Computed values

harmonic transition-state theory on r2SCAN+rVV10//rev-vdW-DF2 run on reaction AlH(acac)* → Al(acac)* + H* on Ru(0001), acac: acetylacetonate (remark: the same calculation in rev-vdW-DF2 missed its lab check on barriers) finished: log₁₀ of the forward rate constant kf (s⁻¹) at 200 °C = 12.9, log₁₀ of the forward rate constant kf (s⁻¹) at 300 °C = 13.1, log₁₀ of the forward rate constant kf (s⁻¹) at 400 °C = 13.1, log10 of the backward rate constant in site⁻¹ s⁻¹ at 300 °C and unit coverages = 12.6